r²SCAN gives antiperovskite SnSc3C a formation energy of -0.90 eV per atom.